First-principles data

AM05 gives tetragonal AlGaPd2Co2Ti2 (space group No. 115) a density of states N(E) averaged over approximately EF ± 0.2 eV of 0.931 states/eV per atom, a DOS spin polarization near EF of -6.78 % and a largest on-site spin moment of 0.352 μB. LDA gives tetragonal Cu4Pt5Co (space group No. 123) a density of states N(E) averaged over approximately EF ± 0.2 eV of 0.929 states/eV per atom, a DOS spin polarization near EF of -18.80 % and a largest on-site spin moment of 1.892 μB. v2-sregTM gives orthorhombic PdSr2RaO5 (space group No. 71) (-0.8% [010] uniaxial strain) a density of states N(E) averaged over approximately EF ± 0.2 eV of 0.253 states/eV per atom. WC gives TiTaNiGe5 (space group P4/mmm) a density of states N(E) averaged over approximately EF ± 0.2 eV of 0.576 states/eV per atom. r²SCAN gives tetragonal Zn2NiRh4Cr (space group No. 123) a density of states N(E) averaged over approximately EF ± 0.2 eV of 1.016 states/eV per atom. AM05 predicts that cubic Pt7Ge (space group No. 225) (+2% [110] uniaxial strain) has a density of states N(E) averaged over approximately EF ± 0.2 eV of 1.105 states/eV per atom. HSE06 predicts that Sn2SiPTe2 (space group P-4m2) (on the lattice of Ti2SiPTe2) has a density of states N(E) averaged over approximately EF ± 0.2 eV of 0.383 states/eV per atom. HSE06 gives rhombohedral Au3Pt5 (space group No. 166) (remark: doubtful) a density of states N(E) averaged over approximately EF ± 0.2 eV of 0.535 states/eV per atom. PBEsol gives orthorhombic ZnCo (space group No. 59) (using the PdZn cell parameters) a density of states N(E) averaged over approximately EF ± 0.2 eV of 0.919 states/eV per atom, a ⟨vF⟩ of 2.767 10⁵ m/s, a DOS spin polarization near EF of -59.73 % and a largest on-site spin moment of 1.596 μB. PBEsol predicts that Ti3HfC4 (space group Cmmm) has a density of states N(E) averaged over approximately EF ± 0.2 eV of 0.151 states/eV per atom. SG4 predicts that hexagonal Au3YbB2 (space group No. 191) (using the YbRh3B2 cell parameters) has a density of states N(E) averaged over approximately EF ± 0.2 eV of 0.370 states/eV per atom. MVS predicts that orthorhombic In2Ru (space group No. 70) has a density of states N(E) averaged over approximately EF ± 0.2 eV of 0.108 states/eV per atom. r²SCAN gives HfMo5 (space group Cmmm) (on the lattice of VMo5) a density of states N(E) averaged over approximately EF ± 0.2 eV of 0.420 states/eV per atom, a G_VRH of 129.5 GPa, a Hill-averaged Young's modulus of 341.2 GPa, a Hill-averaged Poisson ratio of 0.318, an aggregate compressional wave velocity VP of 6.361 km/s and a speed of sound (shear waves, polycrystal) of 3.289 km/s. EV93 predicts that tetragonal Zr4HfN5 (space group No. 139) ((001) in-plane biaxial strain of +2.4%) has a density of states N(E) averaged over approximately EF ± 0.2 eV of 0.350 states/eV per atom. PBEsol predicts that NbCu3Al (space group Cmcm) has a density of states N(E) averaged over approximately EF ± 0.2 eV of 0.461 states/eV per atom. r²SCAN predicts that Ti5Fe (space group Cmmm) (remark: doubtful: two programs disagree under PBEsol) has a density of states N(E) averaged over approximately EF ± 0.2 eV of 1.026 states/eV per atom.